{"formula": "weberite-type Ag₂Te₂O₇", "case": "biaxially strained by +1.5% in the (001) plane", "xc": "DFT-PBEsol", "calculated band gap [eV]": 0.00}
{"formula": "BiIrZr₆Sb", "sg": "P6̄2m, No. 189", "xc": "OFR2", "density of states within about 0.4 eV of the Fermi level [states/eV per atom]": 0.808}
{"formula": "Sn₃Ta₅", "sg": "I4/mcm, No. 140", "xc": "DFT-r2SCAN", "remark": "doubtful: the average over energy may be far from the value at the Fermi level itself, and can even change the other way", "density of states within about 0.4 eV of the Fermi level [states/eV per atom]": 0.514}
{"formula": "PbCu₂Te₃", "sg": "Imm2, No. 44", "xc": "MS-PBEl", "remark": "doubtful: it includes the strain energy of another functional's geometry", "formation energy [eV/atom]": -0.09}
{"formula": "SnZnCdO₄", "sg": "P2/m, No. 10", "xc": "DFT-r2SCAN", "volume [Å³/atom]": 12.0}
{"formula": "Pb2SO", "sg": "Pmma", "xc": "DFT-PBEsol", "volume [Å³/atom]": 21.1}
{"formula": "C₄H₁₀N₂O₄", "sg": "P2₁2₁2₁, No. 19", "case": "biaxially strained by -1.5% in the (001) plane", "xc": "r2SCAN+D3(BJ)-ATM", "hole mass (harmonic mean over directions) [m_e]": 4.235, "energy relative to the unstrained cell [meV/atom]": 0.476, "mean in-plane stress, positive in tension [GPa]": -0.641}
{"formula": "MgAg2SnTe3Se", "sg": "Amm2", "case": "Cm order with 42% unlike pairs", "xc": "DFT-r2SCAN", "density [g/cm³]": 5.331, "mean distance to the nearest neighbour [Å]": 2.709, "lattice constant a [Å]": 8.864, "lattice constant b [Å]": 8.977, "lattice constant c [Å]": 12.85}
{"formula": "LuZnSn2", "sg": "P4/nmm", "xc": "DFT-PBEsol", "elastic constant C33 [GPa]": 105.2, "elastic constant C44 [GPa]": 31.43, "Poisson's ratio (Hill average)": 0.294, "longitudinal speed of sound in a polycrystal [km/s]": 3.581, "transverse speed of sound in a polycrystal [km/s]": 1.935, "elastic Debye temperature [K]": 230.9}
{"formula": "RhLaH₆", "sg": "R3̄m, No. 166", "xc": "MACE-MPA-0 (machine-learned potential)", "shear modulus (Hill average) [GPa]": 34.85, "Young's modulus (Hill average) [GPa]": 89.52, "elastic constant C11 [GPa]": 136.1, "elastic constant C12 [GPa]": 43.19, "elastic constant C13 [GPa]": 37.94, "elastic constant C33 [GPa]": 114.6}
{"formula": "TiSiC₂", "sg": "R3m, No. 160", "case": "ordered, space group R3m, 12% unlike pairs", "xc": "PET-OMAD-S (machine-learned potential)", "energy relative to the R3m order with 25% unlike pairs [meV/atom]": -24.17}
{"formula": "Pd₂Li", "sg": "Fd3̄m, No. 227", "xc": "SevenNet-0 (machine-learned potential)", "bulk modulus [GPa]": 117}
{"formula": "Cr₂BaO₅", "sg": "Pmmn, No. 59", "case": "ε = +4.5% along [001], all other strain components zero", "xc": "AK13", "net magnetic moment [μB/atom]": 0.00}
{"formula": "Ag₄Nb", "sg": "I4/m, No. 87", "xc": "r2SCAN-L", "density of states within about 0.2 eV of the Fermi level [states/eV per atom]": 1.006}
{"formula": "Rb6H4ClF", "sg": "C2/m", "case": "on the lattice of K6H4ClF", "xc": "DFT-PBEsol", "remark": "doubtful", "hole mass (harmonic mean over directions) [m_e]": 1.417}
{"formula": "Pt₈Ir₄AlTaTi₂", "sg": "Fmm2, No. 42", "xc": "MACE-MPA-0 (machine-learned potential)", "shear modulus (Hill average) [GPa]": 128.8, "Young's modulus (Hill average) [GPa]": 336.5, "Poisson's ratio (Hill average)": 0.306, "longitudinal speed of sound in a polycrystal [km/s]": 5.044, "transverse speed of sound in a polycrystal [km/s]": 2.668, "elastic Debye temperature [K]": 359.2}